low-density amorphous structure of InGaZnO4 at 5.24 grams per cubic centimetre, O atom (bonded to 1 In, 1 Ga and 1 Zn; 3.48 Å from the defect) at an O vacancy with one H 3.7 Å away (charge -1; as H on metal; the missing O was bonded to 1 In and 2 Zn; the metals nearest to the vacant site are In at 1.7 Å, Zn at 1.8 Å, Zn at 1.9 Å, Zn at 2.5 Å and Zn at 3.2 Å)
functional: HSE06 on r²SCAN geometries
remark: such values missed their lab check; a learned potential made the glass; metals trap two of the electrons, and in HSE06 such forms are almost never as stable as charge +1
quadrupole coupling C_Q of ¹⁷O: 5.70 MHz

clean (110)-oriented GaAs surface, surface As atom (bonded to 3 Ga, and to Ru of the adsorbate; 0.1 Å below the adsorbate-free surface's top heavy atom) beside intact adsorbed RuO4, adsorption density 0.74 nm⁻²
functional: r²SCAN on r²SCAN+rVV10 geometries
remark: partly dissociated, with a bond stretched by over 18%; a bond of the surface opens
Bader charge of As (ground state): -0.49 e
Bader charge of As (with the core hole, counting its charge): -0.61 e

reaction Ru(cymene)(chd)* → Ru(cymene)* + chd* on Ru(10-15) precovered with 5.9 CO per nm², 1.69 nm² cell, chd: 1,3-cyclohexadiene, cymene: p-cymene
functional: harmonic transition-state theory on r²SCAN+rVV10//rev-vdW-DF2
remark: the same calculation in rev-vdW-DF2 missed its lab check on clean surfaces' barriers; any barrier to entering the layer is left out; may be too fast, as any rise to the separated fragments isn't counted
log10 of the reaction probability per collision from the gas (300 °C, if the layer doesn't block it): 0.0

gas-phase protolysis SiH3N(CH3)2 + CH3CH(CH3)OH → SiH2(N(CH3)2)(OCH(CH3)2) + H2
functional: ωB97M-V//ωB97X-D3(BJ)
Eckart tunneling factor at the highest transition state (100 °C): 3.2
Eckart tunneling factor at the highest transition state (200 °C): 1.9
Eckart tunneling factor at the highest transition state (300 °C): 1.5
Eckart tunneling factor at the highest transition state (400 °C): 1.4

amorphous-phase Ga2O3, O atom (bonded to 3 Ga; 3.94 Å from the defect) at an O vacancy holding two H (charge +2; as one H on metal and a hydroxyl; the missing O was bonded to 3 Ga; nearest metals Ga at 1.8 Å, Ga at 1.9 Å, Ga at 2.3 Å, Ga at 3.0 Å and Ga at 3.7 Å)
functional: r²SCAN
remark: such values missed their lab check; a learned potential made the glass
quadrupole coupling C_Q of ¹⁷O: 5.54 MHz
field-gradient asymmetry η: 0.23

hydroxylated m-ZrO2(001) with 7.5 bridging OH/nm², band of the symmetric C-H stretch of CH3 bonded to Si (3 modes per cell) at the reacting site after the step O-H* + SiMe3(NMe2) → O-SiMe3* + HNMe2, 1.1 nm² per periodic cell
functional: rev-vdW-DF2
remark: such values missed their lab check in r2SCAN+rVV10; the product may have lower forms
harmonic wavenumber (intensity-weighted mean): 2928 cm-1

a bilayer of boron phosphide on WSSe (S-W-Se from the bottom) midway between AbA Bc and AbA Ca stacking, sites lettered from the bottom, anions in capitals, strained to a common lattice
functional: HSE06-D3(BJ) on r²SCAN+rVV10 geometries
remark: not checked against measurements
electrostatic potential step (vacuum above minus below): 825.2 mV

Ga(C2H5)2(CH3O)···CH3OH precursor complex on the gas-phase protolysis pathway to Ga(C2H5)(CH3O)2 + C2H6, spin singlet
functional: ωB97X-D3(BJ)
Ga-C distance (bond that the reaction breaks): 1.97 Å
Ga-C Mayer bond order (bond that the reaction breaks): 1.01
H-O distance (bond that the reaction breaks): 0.98 Å
H-O Mayer bond order (bond that the reaction breaks): 0.89
Ga-O distance (bond that the reaction forms): 2.15 Å
Ga-O Mayer bond order (bond that the reaction forms): 0.35

single sodium atom on the (110) face of tantalum
functional: RPBE
remark: the same calculation in r2SCAN+rVV10 missed its lab check on metal adatoms
adsorption energy from the free atom (negative if bound): -2.014 eV

SiF3N(CH3)2 adsorbate on a Ni/Si-terminated NiSi(010) slab (bulk axes b < a < c)
functional: r²SCAN+rVV10//rev-vdW-DF2
remark: the same calculation in rev-vdW-DF2 missed its lab check on binding energies
harmonic free energy of adsorption at 10 Pa (200 °C): 0.57 eV
harmonic free energy of adsorption at 10 Pa (300 °C): 0.84 eV
harmonic free energy of adsorption at 10 Pa (400 °C): 1.11 eV

gaseous AlH3(AsH3), name: (arsine)trihydridoaluminium
functional: G0W0@ωB97X-D3(BJ)//ωB97X-D3(BJ)
binding energy of occupied level 1 (counted from the highest, with levels of like energy grouped): 10.6 eV

Mg and Hf co-doped wurtzite AlN (16.7% and 16.7% of cation sites, respectively), (0001) film, -1% biaxial strain, Al32Mg8Hf8N48 SQS cell, homogeneous polarization switching via the h-BN-like structure
functional: r²SCAN
remark: the same calculation in r2SCAN+rVV10 missed its lab check; real films switch at far lower fields
intrinsic coercive field from the path's steepest slope (forward): 28.7 MV/cm
intrinsic coercive field from the path's steepest slope (backward): 28.3 MV/cm

TiO2(101) (anatase, clean surface), surface Ti atom (bonded to 5 O, and to Cl of the adsorbate; 0.6 Å below the adsorbate-free surface's top heavy atom) beside reacted SiCl4 (split into Cl3Si (on O and Ti) and Cl (on Ti)), adsorption density 0.86 nm⁻²
functional: r²SCAN+rVV10
remark: other products may be lower
shortest bond length Ti-O: 1.88 Å
longest bond length Ti-O: 2.22 Å
bond length Ti-Cl (to the adsorbate): 2.25 Å

α-Al2O3 in R-3c, complex formed by a missing O atom and a substitutional N impurity at the O site, total magnetic moment 0 μB for q = +3 and 1 μB for q = +2, metastable configuration at q = +2
functional: DD-r²SCAN
remark: it has rearranged away from the named sites
mass-weighted displacement ΔQ between the charge states (+3/+2): 6.16 amu^½ Å
largest displacement of an atom between the charge states (+3/+2): 1.36 Å

clean β-Si3N4(10-10) surface, surface Si atom (bonded to H and 3 N; 0.5 Å above the adsorbate-free surface's top heavy atom) beside reacted SiH4 (split into SiH3 (on N) and H (on Si)), adsorption density 0.76 nm⁻²
functional: HSE06 ΔSCF on r²SCAN+rVV10 geometries
remark: its lab check passed, but had no case like this; other products may be lower
core-level Si 2p3/2 binding energy (from the vacuum level of the adsorbate-free surface, calibrated to one measured line): 107.40 eV
core-level Si 2p3/2 binding-energy shift (relative to the substrate's own line): -0.03 eV

amorphous Ga-Zn oxide (Ga:Zn = 1:5), Zn atom (bonded to 4 O; 2.98 Å from the defect) at an O vacancy holding two H (charge +2; as one H on metal and a hydroxyl; the missing O was bonded to 2 Ga and 1 Zn; nearest metals Ga at 1.7 Å, Zn at 2.0 Å, Ga at 2.9 Å, Zn at 3.0 Å and Ga at 3.3 Å)
functional: LAK on r²SCAN geometries
remark: such values missed their lab check; a learned potential made the glass
quadrupole coupling C_Q of ⁶⁷Zn: 47.5 MHz

a shorted capacitor of polar (Pca21) Hf0.5Zr0.5O2 (111) between Pt(111) electrodes, 6 cation planes thick, ordered alloy, fcc Pt strained to fit the film, abrupt single-domain model, polarization counted from cubic fluorite, with Nb in place of all the outermost cations and 1/2 O added for each outermost cation at its top interface, polarized toward the top interface, at the interface that the polarization points away from
functional: r²SCAN+rVV10
remark: not checked against measurements; an electrode reconstructed; the film became distorted at an interface
areal density of contacts from the film's O to the electrode's Pt: 6.6 per nm²
shortest length of contacts from the film's O to the electrode's Pt: 2.01 Å
mean length of contacts from the film's O to the electrode's Pt: 2.12 Å
areal density of contacts from the film's Hf to the electrode's Pt: 13.3 per nm²
shortest length of contacts from the film's Hf to the electrode's Pt: 3.05 Å
mean length of contacts from the film's Hf to the electrode's Pt: 3.45 Å

Br-modified Al(111) (4.8 Br nm⁻² added to the bare surface), recoil ejection of AlBr2 from the surface, kick along the outward normal to the group AlBr2 as a whole, which has 1 Al-Al and 1 Al-Br bonds to the surface and whose Al lies 0.98 Å below the highest atom, 0.83 nm² cell at 0 K, one trajectory after a recoil of 4.764 eV, the departing fragment being the kicked atoms with any ligands that hung on them, less any that have broken away
functional: r²SCAN molecular dynamics
greatest force pulling the departing fragment back: 1.73 eV/Å
rise of the departing fragment at the greatest force: 2.00 Å

Nb single atom + 2 V_Se (adjacent, both top layer) in free-standing 1H-WSe2 monolayer
functional: HSE06+rVV10 on r²SCAN+rVV10 geometries
remark: the same calculation in r2SCAN+rVV10 missed its lab check; the top is a crossing of two electronic states
energy relative to the free atom (at the transition state for passing through): -2.10 eV
energy relative to an adatom on the pristine sheet (at the transition state for passing through): -0.34 eV

amorphous In-Zn-O with In:Zn = 1:2, O atom (bonded to 2 In and 2 Zn; 3.81 Å from the defect) at interstitial H (charge -1; as H on metal; nearest metals Zn at 1.6 Å, In at 1.9 Å, Zn at 2.1 Å, Zn at 2.6 Å and Zn at 3.2 Å)
functional: HSE06 on r²SCAN geometries
remark: such values missed their lab check; a learned potential made the glass; usually not the lowest form at this charge
quadrupole coupling C_Q of ¹⁷O: -2.52 MHz

α-cristobalite SiO2(101) with 4.9 single silanols per nm², Al atom (bonded to 2 C and Cl, and to O of the surface) of intact adsorbed AlEt2Cl, coverage 0.61 per nm²
functional: r²SCAN ΔSCF on r²SCAN+rVV10 geometries
remark: its lab check passed, but had no case like this; its calibration, in a metal, may not carry over
core-level Al 2p3/2 binding energy (from the vacuum level of the adsorbate-free surface, calibrated to one measured line): 78.98 eV

second TS in the Si-O bond-breaking reaction of the SiO2 model cluster SiF3-OSi(OH)3 with OH⁻(aq), 1 further explicit water, etchant at 1 mol/L, associative path; at this point: Si-O forms
functional: B3LYP-D4/C-PCM
Si-O distance (bond to the leaving group): 1.672 Å
magnitude of the imaginary frequency: 71 cm-1
Si-O distance (forming bond): 2.909 Å
angle between the forming bond and the bond to the leaving group: 178 degrees

Hf0.75Zr0.25O2 with the monoclinic P21/c structure and 6.25% cationic substitution by Si, relaxed lattice parameters and positions (zero stress), one Hf23Zr7Si2O64 SQS, no configurational averaging
functional: HSE06
remark: not checked against measurements
theoretical band gap (counting any defect levels): 5.74 eV

aqueous conversion of [Co(C3H2O4)(OH)(H2O)3] (octahedral, singlet, ligand bound by 2 carboxyl O) to [Co(C3H2O4)(OH)(H2O)4] (octahedral, singlet, ligand bound by 1 carboxyl O), balanced by liquid water; ligand, in any protonation state: malonate
functional: ωB97M-V/SMD//B3LYP-D4 with no outer waters
remark: not checked against measurements
standard Gibbs energy change at 25 °C: 32.6 kJ/mol

amorphous Ga-Zn-O with Ga:Zn = 1:2, Zn atom (with a share of the trapped electrons; neighbours O at 2.03 and 2.05 Å; nearest metal Zn at 2.64 Å; 2.63 Å from the defect) at interstitial H (charge -1; as a hydroxyl; nearest metals Zn at 2.4 Å, Zn at 2.6 Å, Zn at 2.6 Å, Zn at 2.6 Å and Zn at 2.7 Å)
functional: LAK on r²SCAN geometries
remark: such values missed their lab check; a learned potential made the glass; metals trap two of the electrons, and in HSE06 such forms are almost never as stable as charge +1; includes a lasting rearrangement of the glass
quadrupole coupling C_Q of ⁶⁷Zn: 35.6 MHz
field-gradient asymmetry η: 0.45

free-standing HfO2 slab (parent phase: polar orthorhombic Pca21, orientation: (101), cation layers: 8), polar c axis, F⁻ adsorption on the positive face and F-for-O substitution on the negative face, 2 of each per 36 Å² surface cell
functional: r²SCAN+rVV10
remark: not checked against measurements; it may have no barrier to the lower form; only metastable
change from the bulk in the spacing between cation layers 7 and 8 (counted from the polarization's positive face): -12.7 %

reaction AlH(CH3)2* → AlH(CH3)* + CH3* on the Al/Sc termination of Al3Sc(111) precovered by I at 5.2 per nm², slab cell with a surface area of 1.16 nm²
functional: rev-vdW-DF2
remark: this method missed its lab check on clean surfaces' barriers; only an estimate, as no saddle converged
reverse activation barrier from the separately adsorbed products: 0.86 eV
energy of the transition state relative to the gas-phase reactant: -0.34 eV

rupture of the Hf–O linkage of HfF3–OSi(OH)3 (a molecular model of hafnium silicate) on reaction with H3PO4 in water, 3 additional explicit water molecules, 1 M etchant, pathway in which the metal first binds the incoming group
functional: r²SCAN-D4/SMD//B3LYP-D4
remark: this method missed its lab check; the metal has fewer neighbors than in many solids, so may react far more easily than its film; the metal may hold too few waters; ωB97M-V's barriers on metals are below measured ones; forms with a further bridge, which can be much lower, were left out
Gibbs energy barrier at 25 °C (largest rise from the reactants or any minimum reached first): 40.3 kJ/mol
log10 of the Eyring rate per bond in s⁻¹ (25 °C, 1 mol/L of etchant): 5.7

BOC(CH3)(CHC(CH3)(O)) surface species on Mo(111)
functional: rev-vdW-DF2
shortest bond from adsorbate B to surface Mo: 2.27 Å
shortest bond from adsorbate O to surface Mo: 2.03 Å
shortest bond from adsorbate C to surface Mo: 2.24 Å
B-O bond length within the adsorbate: 1.43 Å
longest O-C bond length within the adsorbate: 1.48 Å
longest C-C bond length within the adsorbate: 1.52 Å

a regular Si-O bond near the interface of SiO2 on the polar faces of GaN, 1.3 Å into the amorphous SiO2 from interface 1, the Ga face, (0001), of GaN against SiO2, total charge 0, reaction: Si-O + NH3 → Si-NH2 + H-O
functional: RPBE + transition-state theory with a kT/h prefactor
remark: one path at one site in one model; not checked against measurements
log10 of the zero-point-corrected forward rate per second (at 125 °C): -26.5
log10 of the zero-point-corrected forward rate per second (at 400 °C): -10.2
log10 of the zero-point-corrected reverse rate per second (at 125 °C): -23.1
log10 of the zero-point-corrected reverse rate per second (at 400 °C): -8.1

unfunctionalized AlN(10-10), ordered monolayer of the phosphonic acid C12H11O3P (R-PO(OH)2 → RPO3H* + H*, R = biphenyl-4-yl, H* on a surface anion)
functional: r²SCAN+rVV10 on rev-vdW-DF2 geometries
remark: not checked against measurements; a small difference, which magnifies errors; at one density or more, protons moved, so the layer isn't quite the equation's product; at one density or more, the molecules pull a cation off the surface, and may etch it
reaction energy per added molecule (on going from 3.24 to 4.32 per nm², negative if favourable): -3.5 eV

the gas-phase ligand exchange MoH(O)2Cl + AlH3 → MoH2(O)2 + AlH2Cl
functional: ωB97M-V//ωB97X-D3(BJ)
remark: not checked against measurements
reaction enthalpy at 298 K: -17.1 kJ/mol
Gibbs energy of reaction at 100 °C and 1 bar: -19.3 kJ/mol
Gibbs energy of reaction at 200 °C and 1 bar: -19.9 kJ/mol
Gibbs energy of reaction at 300 °C and 1 bar: -20.4 kJ/mol
Gibbs energy of reaction at 400 °C and 1 bar: -20.9 kJ/mol